{"compound": "low-density amorphous InGaZnO₄ (5.53 g/cm³)", "system": "O atom (bonded to 1 Ga and 2 Zn; 3.51 Å from the defect) at an O vacancy (charge +2; the missing O was bonded to 2 In and 1 Zn; nearest metals Zn at 2.8 Å, In at 2.9 Å, Zn at 3.2 Å, In at 3.3 Å and Ga at 3.6 Å)", "method": "HSE06 on r2SCAN geometries", "remark": "such values missed their lab check; a learned potential made the glass", "quadrupole coupling C_Q of ¹⁷O [MHz]": 5.54}